At the DFT (PBEsol) level, Hf4Al2CO (space group P-3m1) shows a volume of 15.7 Å³/atom. According to PET-OMat-S (machine-learned potential), KHgBr3 (space group R3c) has a volume of 34.5 Å³/atom. According to DFT (PBEsol), orthorhombic ordered In0.4Ga0.6Sb (space group Imm2) (-1.2% uniaxial deformation along [100]) has a volume of 30.7 Å³/atom. At the DFT (PBE) level, rock-salt BaO (space group Fm-3m) shows a volume of 22.1 Å³/atom.